Relaxed structures from a DFT study of the aqueous cleavage of the Si-O bond of SiF3-OSiF3 (a cluster model of SiO2) by HF; 3 further explicit waters

They can include metastable forms and fragments. Learned potentials proposed many of the starting structures.

The products' complex (7 F, 7 H, 4 O and 2 Si atoms, singlet), relaxed in B3LYP-D4 in a continuum of water:
20
pbc="F F F"
F 2.249 -2.036 -1.813
Si 1.767 -0.625 -2.349
F 2.125 -0.59 -3.896
F 2.685 0.486 -1.689
O 0.2 -0.361 -2.224
Si -0.148 -0.659 1.427
F 1.265 -0.618 0.552
F -0.104 -2.303 1.65
F -1.105 -0.796 0.042
F 0.553 -0.327 2.89
O -1.826 -0.612 2.366
O -0.368 1.168 1.228
O -0.532 2.276 -1.074
H -0.448 1.597 0.297
H -2.581 -1.053 1.937
H -1.809 -0.905 3.294
H -0.397 1.588 -1.752
H 0.2 1.729 1.78
H -1.414 2.641 -1.252
H -0.31 -0.599 -1.413

An intermediate (7 F, 7 H, 4 O and 2 Si atoms, singlet), relaxed in B3LYP-D4 in a continuum of water:
20
pbc="F F F"
F -2.083 2.106 -1.737
Si -1.83 0.675 -1.124
F -2.857 0.438 0.052
F -2.192 -0.379 -2.25
O -0.287 0.426 -0.704
Si 0.675 1.547 0.661
F -0.848 2.236 0.821
F 1.079 2.57 -0.579
F 1.372 2.443 1.852
F 1.96 0.547 0.38
O 0.306 -2.182 1.242
O 0.931 -1.613 -1.465
O 0.119 0.274 1.886
H 1.849 -1.444 -1.735
H 0.602 -2.193 0.307
H 0.995 -2.651 1.74
H 0.511 -2.075 -2.211
H 0.243 -0.411 -1.079
H 0.206 -0.729 1.648
H -0.751 0.415 2.295
